GW (G₀W₀@r²SCAN) predicts that Co4 P4 S3 Se1 (R3) has a calculated band gap of 1.95 eV.